With LDA, we obtain for orthorhombic ordered Cd₀.₈Hg₀.₂S₀.₆Se₀.₄ (0 1 0) (Imm2) (film thickness 10.5 Å) an electron affinity (EA) of 4.70 eV.

Calculations on the (100) surface of SrCu2SiS4 (I-42m) (15.3 Å film) with PBEsol yield an electron affinity (EA) of 3.38 eV.

Calculations on orthorhombic BaYNO (1 0 0) (Pca2₁) (film thickness 7.1 Å) with PBEsol yield an electron affinity (EA) of 1.51 eV.

Calculations on rhombohedral ordered PbSe₀.₄Te₀.₆ (112̄0) (R3̄m) (film thickness 8.9 Å) with PBEsol yield an electron affinity (EA) of 3.90 eV.